Calculated properties

Calculations on the etch step (*O)2SiF2 + CF4(g) → (*O)SiF3 + *OCF3 (CF4 breaking the Si-O back bond; once the site has reacted with 1 HF) on single-silanol-terminated (101) surface of α-cristobalite SiO<sub>2</sub> with a hydroxyl density of 4.9 nm⁻² (1.63 nm² cell) with r2SCAN+rVV10 (remark: so low a frequency is only rough) yield a lower limit for the imaginary reaction-coordinate frequency of the activated complex of 194 cm⁻¹.